Ta at the Σ3 (112)[1-10] symmetric tilt grain boundary (coherent twin) in bcc Mo (substituting for Mo, 8.22 solute atoms per nm²) was studied in r2SCAN (remark: the solute's site lies off the boundary plane), where its nearest-neighbor Ta-Ta distance (shortest) equals 2.73 Å, its nearest-neighbor Ta-Mo distance (shortest) equals 2.81 Å, its Bader charge of the Ta solute equals 0.46 e and its normal expansion relative to the clean grain boundary equals 0.11 Å.
An ordered monolayer of the thiol C11H25NS (R-SH → RS* + ½ H2, R = 11-aminoundecyl) on clean gold (111) surface was studied in BEEF-vdW on rev-vdW-DF2 geometries (remark: not checked against measurements; without the metal adatoms that real thiolates bind; without the herringbone reconstruction; a small difference, which magnifies errors), where its reaction energy per additional molecule as coverage goes from 3.92 to 4.58 nm⁻² (negative if favourable) equals -1.1 eV and its reaction energy per additional molecule as coverage goes from 4.58 to 5.49 nm⁻² (negative if favourable) equals 1.0 eV.